DFT results

C4HfNbSi2 (P3m1), (0001) in-plane biaxial strain of -1.5%
functional: r2SCAN
DOS within ~0.2 eV of EF: 0.371 states/eV per atom
strain energy per atom: 6.619 meV per atom
half-trace of the in-plane stress tensor (compression negative): -5.692 GPa

Au2NiZn (I-4m2)
functional: BEEF-vdW
DOS within ~0.2 eV of EF: 0.381 states/eV per atom
⟨vF⟩: 7.219 10⁵ m/s
direction-averaged Drude plasma frequency: 5.908 eV
unscreened plasma energy in the basal plane: 5.169 eV
unscreened plasma frequency along c: 7.159 eV
directionally averaged resistivity–mean free path product: 10.92 10⁻¹⁶ Ω m²

BaGa2Si2 (P-3m1), on the lattice of BaAl2Si2
functional: PBEsol
DOS within ~0.2 eV of EF: 0.252 states/eV per atom
direction-averaged Drude plasma frequency: 2.949 eV
unscreened plasma energy in the basal plane: 3.235 eV
unscreened plasma frequency along c: 2.273 eV
directionally averaged resistivity–mean free path product: 35.80 10⁻¹⁶ Ω m²
(ρλ)_ab: 31.32 10⁻¹⁶ Ω m²

Pd4SiGe3 (Pmm2)
functional: LDA
remark: doubtful
DOS within ~0.2 eV of EF: 0.720 states/eV per atom

Mg5Zr3 (I4/mmm)
functional: PBEsol
DOS within ~0.2 eV of EF: 1.067 states/eV per atom

CoGe2Hf2Pd (P3m1)
functional: r2SCAN+rVV10
DOS within ~0.2 eV of EF: 0.447 states/eV per atom

NbO6Sr2Ti (I4/m), ε = +3% along [110], all other strain components zero
functional: HSE06
DOS within ~0.2 eV of EF: 0.197 states/eV per atom

InO2Ta (R-3m)
functional: PBEsol
DOS within ~0.2 eV of EF: 0.411 states/eV per atom
⟨vF⟩: 6.027 10⁵ m/s

MgY2 (P4/mmm)
functional: HSEsol+SOC
DOS within ~0.2 eV of EF: 1.043 states/eV per atom

AgMgRuZr (P4mm), in the MgZrRuRh lattice
functional: LDA
DOS within ~0.2 eV of EF: 0.613 states/eV per atom
⟨vF⟩: 3.456 10⁵ m/s

Mo2CuAl (P4/mmm), on the lattice of Ti2CuAl
functional: HSE06
DOS within ~0.2 eV of EF: 0.396 states/eV per atom
⟨vF⟩: 5.999 10⁵ m/s

TiRh2Li (P4/mmm), on the lattice of TiRh2Zn
functional: r2SCAN+rVV10
DOS within ~0.2 eV of EF: 0.420 states/eV per atom
⟨vF⟩: 5.727 10⁵ m/s

Ni2SnZr (P63/mmc), in the ZrNi2Al lattice
functional: HSE06
DOS within ~0.2 eV of EF: 0.544 states/eV per atom

Sc3As2 (R-3m)
functional: LDA
DOS within ~0.2 eV of EF: 0.889 states/eV per atom

GePd6Si2 (P-62m)
functional: OFR2
DOS within ~0.2 eV of EF: 0.200 states/eV per atom

Bi2LaNi (P4/nmm), in the LaPdBi2 lattice
functional: HSE06
DOS within ~0.2 eV of EF: 0.472 states/eV per atom

B4CuTi3 (Pmmm)
functional: HSE06
DOS within ~0.2 eV of EF: 0.257 states/eV per atom

Se3Ti2 (R-3c)
functional: LAK
DOS within ~0.2 eV of EF: 0.533 states/eV per atom

MgIr2 (Fd-3m)
functional: r2SCAN+SOC
DOS within ~0.2 eV of EF: 0.901 states/eV per atom

CaLaZn3In (P3m1)
functional: vdW-DF2
DOS within ~0.2 eV of EF: 0.911 states/eV per atom

Ni2ScZr (Amm2)
functional: revTPSS
DOS within ~0.2 eV of EF: 0.714 states/eV per atom
⟨vF⟩: 3.203 10⁵ m/s

TiPt5 (Cmmm)
functional: vdW-DF-C09
DOS within ~0.2 eV of EF: 0.813 states/eV per atom

VPbO2 (R-3m), +2% uniaxial strain along [1-100]
functional: MS-B86bl
DOS within ~0.2 eV of EF: 0.468 states/eV per atom
⟨vF⟩: 3.735 10⁵ m/s
spin polarization near EF: 84.78 %
max. atomic spin moment ms: 1.765 μB

MoNb2N3 (Cm)
functional: revTPSS
DOS within ~0.2 eV of EF: 0.357 states/eV per atom